{"compound": "PbHgSSe", "space_group": "P3m1", "method": "DFT (PBEsol)", "elastic constant C13 [GPa]": 37.19, "elastic constant C33 [GPa]": 75.21, "elastic constant C44 [GPa]": 12.25, "ν_VRH": 0.361, "vL (polycrystal) [km s⁻¹]": 2.976, "speed of sound (shear waves, polycrystal) [km s⁻¹]": 1.387}
{"compound": "Pd7Cd", "space_group": "Fm-3m", "system": "+2.4% uniaxial strain along [110]", "method": "r2SCAN+D3(BJ)", "D(E) averaged from about 0.2 eV below to about 0.2 eV above EF [states/eV per atom]": 1.319, "strain energy [meV per atom]": 3.236, "σ (uniaxial, tension positive) [GPa]": 2.630}